First-principles data

| crystal | symmetry | theory | remark | result |
|---|---|---|---|---|
| GaAs(110)/cubic SrZrO3(110) | - | r²SCAN+rVV10 with HSE06 band edges | - | valence offset (film less substrate) 3.27 eV; conduction offset (film less substrate) -0.269 eV |
| ScAl3(100)/MgGeP2(001) interface | - | r²SCAN+rVV10 with HSE06 band edges | this method failed a lab check: a barrier's change between two metals on one substrate | electron barrier 1.33 eV; hole barrier 0.752 eV |
| P41212 TeO2(110) on I4/mmm Ca4P2O(101) | - | r²SCAN+rVV10 | - | work of separation 1.85 J/m²; shortest distance across 2.20 Å; interface dipole 0.976 eV |
| ZnxCd1−xSe (x = 0.25)–CdxMg1−xSe (x = 0.125) heterointerface, (001) orientation, at the in-plane lattice constant of Zn0.25Cd0.75Se | - | HSE06 + SOC | - | electron barrier from the first layer into the second 0.916 eV; hole barrier from the first layer into the second 0.668 eV; calculated first layer's gap 1.54 eV; calculated second layer's gap 3.12 eV |
| InGaSb2(100) [zincblende (110)]/Ca2AsI(10-14) interface, lattice match 2 | - | r²SCAN+rVV10 | - | work of separation 0.598 J/m²; shortest distance across 2.74 Å; interface dipole 1.02 eV |
| α-YSF | P4/nmm | an optimally tuned hybrid with spin-orbit coupling | - | calculated band gap 2.78 eV |
| P63/mmc Ti2AlN(0001) on Fm-3m TiN(100), fit 2 | - | r²SCAN+rVV10 | - | work of separation 3.08 J/m²; shortest distance across 2.10 Å; contact potential 2.06 eV |
| orthorhombic Ti2GaGe3 | Amm2 | r2SCAN | - | shear modulus 86 GPa; Young's modulus 209 GPa |
| TbZn(100)/InSb(110) interface | - | r²SCAN+rVV10 | this method failed a lab check: work of separation | work of separation 1.94 J/m² |
| Ag(111)/trigonal GeO2(10-11) interface | - | r²SCAN+rVV10 | - | shortest distance across 2.24 Å |
| stannite Cu2HgSiTe4 | - | r²SCAN+rVV10 | - | net magnetic moment 0.00 μB per atom |
| AgInS2(110)/GaAs(110) | - | r²SCAN+rVV10 with HSE06 band edges | - | valence offset (film less substrate) -0.920 eV; conduction offset (film less substrate) -0.772 eV |
| TmTl(111)/Ag2SO4(001) interface | - | r²SCAN+rVV10 | this method failed a lab check: work of separation | work of separation 3.07 J/m² |
| ScAl3(100)/Na(110) interface | - | r²SCAN+rVV10 | - | work of separation 1.04 J/m²; shortest distance across 2.95 Å; contact potential 1.47 eV |
| orthorhombic La3AlGe (031) | Pmc21 | r2SCAN | - | surface energy 0.94 J/m² |
| Pb(100)/CuSe2(010) interface | - | r²SCAN+rVV10 | - | work of separation 0.766 J/m²; shortest distance across 2.91 Å; contact potential -1.37 eV |